Within r2SCAN ΔSCF, an O atom (neighbours Ga at 1.81 Å (which has 4 O), Ga at 1.86 Å (4 O), In at 2.08 Å (5 O)) in amorphous InGaZnO4 of low density (4.75 g/cm³) (defect-free, quenched sample 4) (remark: not checked against measurements; a learned potential made the glass) is found to have an EB(O 1s) − ⟨EB(O 1s, defect-free film)⟩ of 0.51 eV.